First-principles data

We ran DFT (r2SCAN) on AgHg2InS4 (I-42m) (remark: doubtful: the gap is so narrow that the bands may be inverted) and found that its average electron effective mass is 0.05 m_e.
When Sr2Sn (Fm-3m, cubic) is calculated with TASK, the average electron effective mass is 0.52 m_e.
When La3YO4Br2I2 (I4mm, tetragonal) is calculated with DFT (LDA), the average electron effective mass is 0.74 m_e.
We ran DFT-PBEsol on Sr6AsP3 (Cm, monoclinic) and found that its average electron effective mass is 0.43 m_e.
When HfTiSnO6 (P312) is calculated with WC, the average electron effective mass is 0.79 m_e.
When Zn3Al2Se6 (R3, rhombohedral) is calculated with DFT (r2SCAN), the average electron effective mass is 0.17 m_e.
When Al2GaP3Ge3S3 (P31m, trigonal) is calculated with rVV10, the average electron effective mass is 0.35 m_e.
We ran rev-vdW-DF2 on CsKPdGe2 (P-6m2) and found that its average electron effective mass is 0.31 m_e.
When MgSb2 (I4122, tetragonal) is calculated with rMS-RPBEl, the average electron effective mass is 0.20 m_e.
We ran hybrid DFT (HSE06) on SrSe4 (C2/c) (remark: doubtful: this method may have relaxed the cell to another structure than the given one) and found that its average electron effective mass is 0.44 m_e.
We ran r2SCAN+D3(BJ) on BaSrS2O8 (R-3, rhombohedral) and found that its average electron effective mass is 0.48 m_e.
When RbHgF (P4/nmm, tetragonal) is calculated with PBEsol+D3 (remark: doubtful: it relaxed to a cell whose proportions differ from the given one's by over 8%), the average electron effective mass is 0.10 m_e.
When Sc2SSe2 (Immm, orthorhombic) is calculated with SCAN, the average electron effective mass is 0.46 m_e.
We ran DFT (r2SCAN) on CdGaAsS (R3m) and found that its average electron effective mass is 0.07 m_e.
When Fr2Na3I2Cl3 (Cm, monoclinic) is calculated with DFT (r2SCAN), the average electron effective mass is 0.35 m_e.
When CuCdInS3 (Cm, monoclinic) is calculated with HISS, the average electron effective mass is 0.18 m_e.